Relaxed structures from a DFT study of these cases:
- B on Si's site with added H near the interface of SiO2 on Si(001) (model 3)
- B on Si's site near the interface of SiO2 on Si(001) (model 3)

They can include metastable forms and reference structures, such as a clean host or a free molecule. Learned potentials proposed many of the starting structures, and made any amorphous part.

A periodic cell (BH6O69Si132, charge -1), relaxed in r2SCAN:
208
Lattice="10.8886 0 0 0 10.8886 0 0.5359 0.1607 30.0152" pbc="T T T"
O 8.301 2.744 0.244
O 2.811 8.23 0.152
Si 4.389 4.09 0.628
Si 1.671 7.129 0.617
Si 3.933 9.348 0.627
Si 1.287 1.284 0.683
Si 9.151 9.102 0.742
Si 7.249 1.586 0.776
Si 7.442 7.406 0.765
Si 9.415 3.798 0.866
Si 2.816 5.423 1.834
Si 5.569 8.241 1.938
Si 2.829 0.071 1.967
Si 8.298 5.55 1.975
Si 0.089 8.225 1.978
Si 5.659 2.778 2.061
Si 8.305 10.866 2.079
Si 10.921 2.612 2.159
Si 4.199 6.797 3.247
Si 4.205 1.421 3.339
Si 1.462 4.113 3.298
Si 1.437 9.613 3.34
Si 6.946 4.205 3.394
Si 9.687 6.828 3.381
Si 6.826 9.611 3.393
Si 9.608 1.296 3.516
Si 2.829 8.194 4.619
Si 2.827 2.787 4.685
Si 8.266 2.783 4.742
Si 0.138 5.466 4.721
Si 5.524 5.518 4.716
Si 8.252 8.22 4.684
Si 5.516 0.081 4.758
Si 0.121 10.889 4.814
Si 1.483 6.867 6.046
Si 4.146 9.564 6.043
Si 1.465 1.436 6.082
Si 6.883 1.453 6.098
Si 9.643 4.129 6.083
Si 4.166 4.156 6.068
Si 6.884 6.89 6.068
Si 9.593 9.554 6.105
Si 2.808 0.051 7.408
Si 8.248 0.079 7.443
Si 5.525 2.815 7.436
Si 2.818 5.524 7.438
Si 8.253 5.511 7.395
Si 5.516 8.25 7.437
Si 10.981 8.201 7.417
Si 10.986 2.78 7.456
Si 4.154 1.436 8.747
Si 9.6 1.441 8.823
Si 1.45 4.16 8.796
Si 6.891 4.187 8.781
Si 4.157 6.897 8.819
Si 9.606 6.856 8.763
Si 1.431 9.597 8.766
Si 6.863 9.633 8.8
Si 5.492 0.134 10.142
Si 10.984 0.064 10.143
Si 2.826 2.79 10.126
Si 10.946 5.506 10.134
Si 8.243 8.235 10.097
Si 8.23 2.841 10.165
Si 5.541 5.539 10.157
Si 2.767 8.268 10.168
Si 1.464 1.443 11.487
Si 6.807 1.535 11.512
Si 4.183 4.15 11.492
Si 9.599 4.191 11.545
Si 1.381 6.87 11.498
Si 6.894 6.923 11.507
Si 9.598 9.579 11.456
Si 4.123 9.681 11.501
Si 8.194 0.094 12.693
Si 11.002 2.799 12.826
Si 2.796 5.505 12.784
Si 5.512 8.33 12.797
Si 2.788 0.137 12.929
Si 8.238 5.577 12.912
Si 10.867 8.18 12.878
Si 5.5 2.897 12.998
Si 9.545 1.411 14.025
Si 4.15 6.912 14.064
Si 1.388 9.541 14.135
Si 6.878 9.726 14.128
Si 1.471 4.166 14.193
Si 4.12 1.518 14.375
Si 6.86 4.353 14.367
Si 9.474 6.945 14.393
Si 8.332 2.831 15.444
Si 10.767 10.801 15.373
Si 10.995 5.51 15.546
Si 2.829 8.253 15.45
Si 5.581 0.155 15.605
Si 2.978 3.11 15.728
Si 5.636 6.035 15.653
Si 7.915 8.324 15.689
O 0.928 0.921 16.135
Si 4.693 9.117 16.59
B 6.229 7.709 16.682
Si 10.037 3.752 16.768
Si 4.138 4.796 16.846
Si 1.712 6.687 16.803
Si 7.237 1.345 16.858
Si 9.222 9.834 16.894
Si 0.744 2.087 17.239
O 2.258 2.687 17.195
O 8.309 0.224 17.414
O 2.872 5.698 17.408
H 4.163 9.462 17.942
O 6.769 2.275 18.123
O 4.883 4.138 18.14
H 9.536 4.144 18.103
O 0.923 7.349 18.064
O 9.863 9.143 18.253
O 11.19 1.306 18.588
Si 6.317 7.801 18.681
Si 6.236 3.626 18.846
O 7.355 4.807 18.915
O 9.408 6.595 18.932
Si 10.509 7.79 18.89
O 6.419 9.396 19.258
Si 7.905 6.256 19.501
O 4.948 7.244 19.469
Si 10.927 1.182 20.164
O 5.817 3.192 20.341
O 4.964 0.659 20.431
O 11.045 8.118 20.388
O 9.338 1.07 20.521
Si 5.842 10.178 20.57
O 0.741 10.715 20.735
O 0.669 2.496 20.826
O 3.305 2.611 21.003
Si 4.655 7.516 21.035
Si 4.846 2.147 21.097
O 8.072 6.069 21.128
O 1.768 4.772 21.396
O 3.128 7.111 21.39
O 4.926 9.088 21.367
Si 11 9.374 21.392
O 7.103 10.688 21.441
Si 1.903 3.154 21.613
Si 8.641 0.15 21.668
O 9.443 9.64 21.751
O 5.639 6.615 21.952
Si 2.439 5.948 22.27
Si 7.058 5.989 22.382
O 5.358 2.242 22.647
O 0.88 9.046 22.772
O 6.907 4.447 22.858
O 8.781 0.931 23.072
O 3.599 5.198 23.117
O 1.723 2.699 23.152
O 1.409 6.569 23.35
Si 6.146 3.254 23.641
O 7.595 6.89 23.619
H 1.995 3.266 23.879
Si 0.709 7.913 23.909
O 10.052 7.589 24.195
Si 8.15 1.107 24.535
O 7.17 2.386 24.54
O 5.144 3.942 24.716
Si 3.94 5.003 24.666
Si 8.648 7.127 24.81
O 7.337 10.648 24.952
O 2.618 4.325 25.328
O 4.274 6.428 25.339
O 1.367 8.425 25.285
O 9.38 1.397 25.545
O 8.811 5.702 25.58
O 5.573 8.729 25.745
O 8.123 8.278 25.841
H 2.82 10.451 25.756
Si 7.01 9.454 25.994
O 0.786 2.677 26.204
Si 4.656 7.57 26.422
Si 2.172 9.296 26.386
Si 2.055 3.57 26.638
Si 10.201 2.179 26.683
O 3.317 8.289 26.989
O 9.39 3.529 27.09
Si 9.039 5.115 27.064
O 3.215 2.624 27.236
O 5.402 4.14 27.433
O 1.154 9.85 27.529
O 6.98 10.142 27.47
O 5.484 6.811 27.598
O 5.428 1.43 27.714
O 1.705 4.71 27.718
O 10.264 5.983 27.701
O 10.426 1.107 27.881
O 7.692 5.34 27.92
Si 4.635 2.813 27.978
Si 6.104 5.421 28.155
Si 6.181 0.218 28.494
Si 0.632 5.516 28.61
Si 11.1 10.678 28.557
O 9.97 9.687 29.172
O 1.404 6.756 29.293
H 7.688 7.346 29.344
O 5.095 10.208 29.294
O 7.225 0.931 29.492
O 4.417 3.107 29.562
H 2.311 2.394 29.69
O 10.924 4.486 29.687
O 5.805 5.327 29.749
O 1.048 0.263 29.855

A periodic cell (BH6O69Si132, net moment 1 μB), relaxed in r2SCAN:
208
Lattice="10.8886 0 0 0 10.8886 0 0.5359 0.1607 30.0152" pbc="T T T"
O 2.821 8.241 0.149
O 8.295 2.757 0.264
Si 4.396 4.084 0.594
Si 1.683 7.131 0.591
Si 3.941 9.361 0.616
Si 1.294 1.3 0.67
Si 9.157 9.117 0.717
Si 7.248 1.593 0.787
Si 7.446 7.415 0.756
Si 9.384 3.825 0.899
Si 2.827 5.423 1.814
Si 5.575 8.249 1.932
Si 2.829 0.08 1.96
Si 8.268 5.565 2.006
Si 0.09 8.224 1.956
Si 10.923 2.624 2.149
Si 5.648 2.782 2.06
Si 8.313 10.868 2.078
Si 4.201 6.798 3.233
Si 4.203 1.422 3.336
Si 1.469 4.12 3.285
Si 1.436 9.613 3.323
Si 6.923 4.208 3.404
Si 9.689 6.838 3.376
Si 6.833 9.613 3.389
Si 9.615 1.304 3.507
Si 2.83 8.195 4.607
Si 2.827 2.789 4.682
Si 8.264 2.784 4.737
Si 0.143 5.47 4.711
Si 5.513 5.524 4.725
Si 8.257 8.223 4.687
Si 5.519 0.082 4.753
Si 0.125 10.889 4.807
Si 1.484 6.87 6.037
Si 4.147 9.564 6.033
Si 1.466 1.438 6.075
Si 6.884 1.452 6.093
Si 9.645 4.133 6.072
Si 4.159 4.157 6.071
Si 6.884 6.891 6.065
Si 9.596 9.56 6.102
Si 2.812 0.049 7.405
Si 8.251 0.08 7.443
Si 5.529 2.811 7.436
Si 2.814 5.524 7.438
Si 8.255 5.509 7.392
Si 10.985 8.202 7.413
Si 5.516 8.252 7.433
Si 10.985 2.781 7.45
Si 4.153 1.437 8.747
Si 9.6 1.444 8.818
Si 1.444 4.163 8.791
Si 6.891 4.186 8.778
Si 4.154 6.9 8.811
Si 9.603 6.861 8.755
Si 1.429 9.602 8.761
Si 6.86 9.636 8.795
Si 10.983 0.066 10.141
Si 2.824 2.79 10.122
Si 5.539 5.539 10.149
Si 10.944 5.51 10.128
Si 8.243 8.238 10.093
Si 5.499 0.13 10.152
Si 8.231 2.834 10.168
Si 2.766 8.268 10.165
Si 1.461 1.447 11.482
Si 6.809 1.534 11.524
Si 4.181 4.152 11.482
Si 9.596 4.196 11.535
Si 1.372 6.883 11.491
Si 6.889 6.923 11.497
Si 9.592 9.585 11.454
Si 4.111 9.686 11.499
Si 8.204 0.09 12.719
Si 10.997 2.8 12.819
Si 2.785 5.506 12.766
Si 5.513 8.325 12.793
Si 2.784 0.141 12.931
Si 8.237 5.578 12.901
Si 10.864 8.195 12.879
Si 5.497 2.9 12.994
Si 9.55 1.429 14.046
Si 4.11 6.929 14.046
Si 1.37 9.569 14.143
Si 6.855 9.724 14.135
Si 1.453 4.182 14.175
Si 4.122 1.519 14.373
Si 6.853 4.36 14.354
Si 9.465 6.951 14.38
Si 2.804 8.262 15.444
Si 10.758 10.815 15.411
Si 8.318 2.84 15.452
Si 10.976 5.511 15.537
Si 5.57 0.152 15.618
Si 5.631 6.056 15.61
Si 2.961 3.122 15.693
Si 7.91 8.306 15.697
O 0.891 0.874 16.274
Si 4.666 9.109 16.603
B 6.213 7.697 16.667
Si 10.023 3.762 16.775
Si 4.12 4.814 16.819
Si 1.688 6.695 16.797
Si 7.226 1.347 16.868
Si 9.203 9.825 16.904
O 2.258 2.721 17.163
Si 0.748 2.122 17.293
O 8.3 0.225 17.414
O 2.863 5.713 17.381
H 4.142 9.44 17.957
O 6.755 2.273 18.128
O 4.89 4.15 18.084
H 9.523 4.176 18.101
O 0.901 7.344 18.059
O 9.859 9.146 18.256
O 0.371 1.493 18.726
Si 6.3 7.803 18.687
Si 6.219 3.632 18.835
O 7.342 4.808 18.893
O 9.383 6.602 18.921
Si 10.494 7.788 18.898
O 6.409 9.391 19.246
O 4.93 7.235 19.447
Si 7.888 6.247 19.499
Si 10.92 1.198 20.263
O 5.766 3.221 20.32
O 4.985 0.667 20.397
O 11.031 8.099 20.392
O 9.317 1.042 20.521
Si 5.822 10.168 20.564
O 0.726 10.689 20.724
O 3.286 2.561 21.006
Si 4.616 7.508 21.016
Si 4.843 2.139 21.091
O 0.609 2.426 21.119
O 8.042 6.06 21.119
O 3.098 7.061 21.35
O 4.861 9.091 21.32
Si 10.991 9.356 21.401
O 1.758 4.704 21.476
O 7.085 10.638 21.452
Si 8.62 0.121 21.673
Si 1.942 3.098 21.726
O 9.434 9.619 21.759
O 5.633 6.653 21.933
Si 2.44 5.92 22.292
Si 7.032 6.002 22.386
O 5.385 2.223 22.624
O 0.881 9.038 22.774
O 6.856 4.468 22.869
O 8.771 0.925 23.061
O 3.635 5.233 23.126
O 2.087 2.688 23.287
O 1.408 6.564 23.352
Si 6.124 3.248 23.646
O 7.595 6.904 23.608
H 1.315 2.682 23.859
Si 0.712 7.906 23.915
O 10.053 7.585 24.189
Si 8.162 1.125 24.532
O 7.181 2.401 24.531
O 5.093 3.881 24.719
Si 3.958 5.022 24.678
Si 8.648 7.129 24.803
O 7.37 10.668 24.978
O 4.433 6.446 25.284
O 1.369 8.422 25.287
O 9.425 1.433 25.499
O 2.634 4.536 25.456
O 8.803 5.698 25.566
O 8.138 8.28 25.841
O 5.595 8.775 25.777
H 2.86 10.418 25.768
Si 7.042 9.47 26.015
O 0.83 2.706 26.095
Si 4.712 7.566 26.41
Si 2.204 9.262 26.389
Si 10.259 2.198 26.639
Si 2.086 3.596 26.627
Si 9.075 5.12 27.045
O 3.339 8.231 26.968
O 9.452 3.538 27.078
O 3.259 2.627 27.167
O 5.457 4.139 27.416
O 1.199 9.82 27.546
O 7.033 10.147 27.496
O 10.317 5.992 27.645
O 5.537 6.814 27.599
O 5.459 1.429 27.695
O 10.512 1.118 27.824
O 1.671 4.572 27.837
Si 4.665 2.816 27.935
O 7.745 5.334 27.933
Si 6.151 5.418 28.146
Si 6.201 0.225 28.492
Si 11.137 10.681 28.536
Si 0.634 5.517 28.617
O 9.979 9.72 29.155
O 1.446 6.759 29.255
H 7.693 7.336 29.34
O 5.106 10.217 29.286
O 7.226 0.942 29.506
O 4.427 3.11 29.522
H 2.325 2.412 29.682
O 10.849 4.604 29.745
O 5.835 5.318 29.741
O 1.062 0.273 29.848

A periodic cell (BH6O69Si132, charge -1), relaxed in r2SCAN:
208
Lattice="10.8886 0 0 0 10.8886 0 0.5359 0.1607 30.0152" pbc="T T T"
O 2.808 8.193 0.148
O 8.311 2.703 0.243
Si 4.411 4.105 0.622
Si 1.653 7.098 0.602
Si 3.934 9.313 0.621
Si 1.294 1.296 0.712
Si 7.245 1.556 0.774
Si 9.423 3.78 0.825
Si 7.455 7.388 0.776
Si 9.149 9.111 0.75
Si 2.822 5.408 1.844
Si 2.831 0.037 1.97
Si 8.32 5.523 1.978
Si 0.093 8.208 1.978
Si 5.575 8.214 1.952
Si 5.674 2.772 2.061
Si 8.298 10.848 2.11
Si 10.923 2.62 2.171
Si 4.221 1.391 3.341
Si 1.483 4.089 3.325
Si 4.216 6.766 3.273
Si 6.977 4.169 3.413
Si 9.709 6.796 3.392
Si 1.455 9.574 3.358
Si 6.835 9.57 3.426
Si 9.625 1.278 3.532
Si 2.847 2.744 4.709
Si 5.551 5.475 4.743
Si 2.847 8.159 4.654
Si 8.272 8.172 4.715
Si 5.525 0.048 4.784
Si 8.286 2.747 4.781
Si 0.159 5.437 4.752
Si 0.14 10.856 4.832
Si 1.494 1.385 6.118
Si 6.905 1.403 6.135
Si 4.197 4.103 6.101
Si 9.674 4.085 6.126
Si 1.51 6.823 6.088
Si 6.919 6.831 6.115
Si 4.166 9.527 6.089
Si 9.622 9.507 6.135
Si 11.018 2.726 7.499
Si 5.551 2.758 7.485
Si 8.29 5.449 7.466
Si 2.85 5.468 7.478
Si 5.545 8.197 7.475
Si 11.008 8.153 7.465
Si 2.829 10.894 7.474
Si 8.274 10.909 7.483
Si 4.19 1.384 8.824
Si 1.491 4.096 8.846
Si 9.657 6.799 8.835
Si 1.458 9.533 8.836
Si 6.897 9.566 8.85
Si 9.636 1.373 8.868
Si 6.928 4.103 8.852
Si 4.199 6.831 8.865
Si 5.534 0.06 10.209
Si 2.862 2.745 10.209
Si 8.269 2.74 10.241
Si 11.012 5.439 10.209
Si 5.58 5.47 10.217
Si 2.815 8.195 10.226
Si 8.27 8.165 10.163
Si 10.996 10.881 10.216
Si 1.498 1.368 11.545
Si 9.603 9.502 11.545
Si 6.863 1.412 11.62
Si 4.233 4.106 11.589
Si 9.642 4.114 11.596
Si 1.476 6.788 11.59
Si 6.94 6.832 11.585
Si 4.177 9.594 11.571
Si 11.034 2.723 12.884
Si 10.905 8.084 12.91
Si 5.562 8.234 12.883
Si 8.19 10.831 12.881
Si 2.917 5.482 12.957
Si 8.29 5.479 12.992
Si 2.829 10.941 12.979
Si 5.562 2.822 13.06
Si 9.577 1.336 14.103
Si 1.527 4.082 14.241
Si 1.408 9.447 14.154
Si 4.311 6.894 14.316
Si 4.187 1.429 14.406
Si 6.884 9.495 14.355
Si 6.921 4.252 14.467
Si 9.566 6.835 14.452
Si 10.835 10.736 15.406
Si 8.356 2.712 15.558
Si 11.057 5.4 15.614
Si 2.8 8.203 15.556
Si 3.038 3.022 15.742
Si 5.551 10.911 15.708
Si 5.842 5.924 15.899
Si 8.073 8.093 15.896
O 1.039 0.834 16.137
Si 10.101 3.641 16.823
Si 7.245 1.172 16.931
Si 4.199 4.685 16.88
Si 1.75 6.579 16.896
Si 9.334 9.738 16.934
Si 4.072 9.557 16.952
Si 0.826 2.001 17.239
O 2.335 2.611 17.221
B 6.878 7.143 17.302
O 2.955 5.614 17.446
O 8.345 10.956 17.448
H 3.208 10.438 17.794
O 4.888 3.931 18.15
O 6.726 2.013 18.231
H 9.716 4.008 18.201
O 1.015 7.218 18.198
Si 5.562 8.345 18.274
O 10.008 9.082 18.286
O 0.343 1.228 18.574
O 7.451 4.538 18.725
Si 6.263 3.444 18.832
O 9.437 6.505 18.807
Si 7.82 6.144 18.892
Si 10.543 7.683 18.926
O 6.116 9.67 19.167
O 4.846 7.405 19.457
Si 10.926 1.16 20.146
O 5.861 3.187 20.367
O 9.331 1.084 20.482
O 7.598 6.35 20.549
O 10.974 8.026 20.456
O 4.783 0.777 20.598
Si 5.694 10.324 20.592
O 0.699 10.674 20.712
O 0.664 2.493 20.782
O 3.278 2.851 21.01
Si 4.565 7.625 21.035
Si 4.779 2.298 21.165
O 1.616 4.866 21.405
O 3.042 7.179 21.384
O 4.843 9.188 21.394
Si 10.931 9.351 21.379
O 7.046 10.769 21.351
Si 8.593 0.169 21.609
Si 1.822 3.25 21.597
O 9.367 9.642 21.692
Si 7.013 6.123 22.044
O 5.515 6.725 21.988
Si 2.361 6.012 22.268
O 6.983 4.568 22.554
O 5.284 2.458 22.708
O 0.823 9.1 22.766
O 8.738 0.921 23.027
O 1.616 2.766 23.125
O 3.515 5.212 23.081
O 7.796 6.934 23.233
O 1.395 6.639 23.401
Si 6.241 3.491 23.52
H 2.075 3.219 23.838
Si 0.706 7.998 23.933
O 10.068 7.672 24.261
O 7.268 2.592 24.394
Si 8.106 1.211 24.47
O 5.366 4.316 24.615
Si 3.963 5.102 24.616
Si 8.59 7.189 24.617
O 7.176 10.834 24.93
O 2.784 4.22 25.317
O 4.101 6.556 25.297
O 1.394 8.559 25.27
O 9.348 1.426 25.49
O 8.679 5.803 25.481
O 7.949 8.364 25.556
O 5.441 8.833 25.723
Si 6.895 9.552 25.889
H 2.837 10.557 25.853
O 0.784 2.695 26.151
Si 4.565 7.641 26.406
Si 2.154 9.392 26.423
Si 10.177 2.229 26.612
Si 2.065 3.566 26.607
O 9.367 3.601 26.947
Si 8.976 5.182 26.947
O 3.26 8.357 27.052
O 3.148 2.604 27.324
O 5.332 4.128 27.405
O 6.958 10.146 27.412
O 5.426 6.814 27.516
O 1.093 9.92 27.535
O 1.659 4.764 27.607
O 10.211 6.017 27.627
O 5.401 1.417 27.726
O 10.371 1.179 27.844
O 7.634 5.354 27.831
Si 4.602 2.797 27.998
Si 6.048 5.428 28.088
Si 6.175 0.197 28.478
Si 0.578 5.522 28.537
Si 11.042 10.761 28.552
O 9.932 9.757 29.191
O 1.362 6.724 29.287
O 5.111 10.165 29.289
H 7.703 7.308 29.358
O 7.223 0.899 29.486
O 4.449 3.092 29.586
O 10.875 4.458 29.592
O 5.775 5.345 29.693
O 1.001 0.352 29.84
H 2.365 2.427 29.767

A periodic cell (BH6O69Si132, net moment 1 μB), relaxed in r2SCAN:
208
Lattice="10.8886 0 0 0 10.8886 0 0.5359 0.1607 30.0152" pbc="T T T"
O 8.323 2.709 0.24
O 2.819 8.192 0.153
Si 4.385 4.106 0.631
Si 1.665 7.104 0.615
Si 3.939 9.313 0.632
Si 1.299 1.268 0.709
Si 9.145 9.098 0.741
Si 7.25 1.569 0.771
Si 9.441 3.773 0.83
Si 7.455 7.379 0.768
Si 2.814 5.407 1.854
Si 5.58 8.204 1.947
Si 2.839 0.03 1.977
Si 8.326 5.516 1.966
Si 0.092 8.207 1.973
Si 5.669 2.77 2.051
Si 8.297 10.843 2.09
Si 0.047 2.604 2.165
Si 4.23 1.383 3.335
Si 1.484 4.077 3.321
Si 4.219 6.757 3.265
Si 6.979 4.162 3.395
Si 9.714 6.787 3.379
Si 1.457 9.566 3.351
Si 6.842 9.563 3.41
Si 9.628 1.262 3.514
Si 2.849 8.145 4.64
Si 2.852 2.733 4.695
Si 0.158 5.423 4.738
Si 5.553 5.462 4.723
Si 8.276 8.163 4.693
Si 5.532 0.033 4.77
Si 8.287 2.732 4.755
Si 0.139 10.843 4.816
Si 1.496 1.37 6.093
Si 6.913 1.387 6.114
Si 4.203 4.089 6.079
Si 9.672 4.068 6.1
Si 1.514 6.806 6.068
Si 6.923 6.817 6.081
Si 4.173 9.507 6.067
Si 9.626 9.491 6.113
Si 8.285 5.434 7.426
Si 11.01 8.136 7.437
Si 5.554 8.171 7.445
Si 2.83 10.873 7.438
Si 5.553 2.739 7.457
Si 11.018 2.707 7.468
Si 2.853 5.448 7.453
Si 8.279 10.89 7.457
Si 4.19 1.357 8.781
Si 9.642 1.353 8.837
Si 1.493 4.072 8.811
Si 6.929 4.089 8.813
Si 4.21 6.805 8.833
Si 9.65 6.778 8.791
Si 1.464 9.513 8.8
Si 6.906 9.537 8.815
Si 8.279 8.14 10.133
Si 2.858 2.707 10.165
Si 8.268 2.725 10.191
Si 5.58 5.436 10.191
Si 11.002 5.418 10.151
Si 2.828 8.174 10.179
Si 5.53 10.912 10.155
Si 11.007 10.861 10.18
Si 1.507 1.337 11.52
Si 6.857 1.382 11.538
Si 4.227 4.048 11.546
Si 9.648 4.09 11.543
Si 1.476 6.762 11.509
Si 6.938 6.811 11.544
Si 9.627 9.479 11.506
Si 4.177 9.573 11.535
Si 11.036 2.701 12.836
Si 5.554 8.211 12.844
Si 8.197 10.83 12.793
Si 2.875 5.428 12.865
Si 8.294 5.451 12.931
Si 10.965 8.075 12.859
Si 5.539 2.723 13.006
Si 2.837 10.908 12.965
Si 9.581 1.31 14.038
Si 1.528 4.041 14.205
Si 4.239 6.837 14.193
Si 1.446 9.424 14.175
Si 6.915 4.151 14.333
Si 9.623 6.81 14.344
Si 6.894 9.52 14.263
Si 4.179 1.355 14.439
Si 10.834 10.734 15.363
Si 8.352 2.679 15.487
Si 11.058 5.374 15.562
Si 2.831 8.128 15.574
Si 3.007 2.973 15.743
Si 5.755 5.778 15.661
Si 8.157 8.132 15.699
Si 5.588 10.841 15.749
O 0.996 0.847 16.135
B 6.824 7.085 16.718
Si 10.052 3.654 16.772
Si 7.259 1.191 16.917
Si 4.163 4.649 16.85
Si 1.722 6.532 16.889
Si 9.326 9.763 16.882
Si 4.247 9.321 17.014
Si 0.765 2.014 17.232
O 2.282 2.611 17.228
O 2.958 5.608 17.461
O 8.335 10.956 17.453
H 3.388 10.165 17.912
H 9.611 4.056 18.128
O 6.793 2.109 18.201
O 4.886 3.975 18.153
O 0.939 7.131 18.197
O 10.035 9.115 18.219
O 6.719 7.196 18.329
O 11.139 1.253 18.562
Si 6.248 3.485 18.841
O 7.366 4.687 18.789
O 9.291 6.641 18.783
Si 5.422 8.297 18.825
Si 10.515 7.732 18.899
Si 7.818 6.17 19.215
O 6.107 9.703 19.388
Si 10.887 1.225 20.144
O 5.871 3.206 20.376
O 10.92 8.078 20.431
O 9.301 1.191 20.542
O 4.721 0.831 20.668
O 0.678 2.56 20.719
O 0.642 10.727 20.704
O 7.732 6.355 20.809
Si 5.671 10.425 20.793
O 3.278 2.957 20.997
Si 4.619 7.728 21.061
Si 4.754 2.369 21.194
O 3.096 7.2 21.285
O 1.61 4.941 21.382
Si 10.864 9.405 21.364
O 7.011 10.948 21.501
Si 1.806 3.324 21.571
O 4.848 9.265 21.598
O 9.292 9.7 21.645
Si 8.59 0.269 21.679
O 5.532 6.753 21.982
Si 2.393 6.073 22.23
Si 6.999 6.143 22.253
O 5.249 2.499 22.733
O 6.959 4.583 22.683
O 0.738 9.158 22.756
O 8.815 0.962 23.111
O 1.579 2.821 23.084
O 3.531 5.27 23.063
O 1.446 6.742 23.346
O 7.706 6.991 23.428
Si 6.197 3.479 23.612
H 1.986 3.28 23.827
Si 0.699 8.049 23.925
O 10.08 7.639 24.263
Si 8.111 1.208 24.538
O 7.22 2.558 24.452
Si 3.912 5.126 24.621
O 5.293 4.299 24.674
Si 8.622 7.21 24.749
O 7.202 10.8 24.93
O 1.394 8.622 25.247
O 2.696 4.262 25.273
O 4.078 6.574 25.301
O 9.312 1.435 25.59
O 8.709 5.801 25.555
O 8.04 8.394 25.698
O 5.496 8.798 25.712
Si 6.923 9.551 25.936
H 2.841 10.607 25.851
O 0.756 2.708 26.161
Si 4.571 7.651 26.409
Si 2.163 9.436 26.416
Si 2.036 3.592 26.595
Si 10.172 2.24 26.687
O 9.367 3.61 27.036
Si 8.978 5.187 27.032
O 3.275 8.401 27.029
O 3.146 2.644 27.278
O 5.334 4.141 27.42
O 6.94 10.177 27.434
O 5.411 6.819 27.527
O 1.102 9.94 27.533
O 1.647 4.793 27.592
O 5.368 1.433 27.735
O 10.199 6.039 27.702
O 10.401 1.196 27.909
O 7.621 5.368 27.88
Si 4.581 2.819 27.999
Si 6.032 5.44 28.117
Si 6.152 0.226 28.496
Si 0.592 5.532 28.567
Si 11.051 10.746 28.579
O 9.929 9.732 29.176
O 1.387 6.732 29.295
O 5.101 10.183 29.303
H 7.696 7.313 29.35
O 7.213 0.933 29.479
O 4.4 3.116 29.582
O 10.92 4.446 29.614
H 2.341 2.362 29.714
O 5.746 5.36 29.716
O 0.999 0.286 29.889
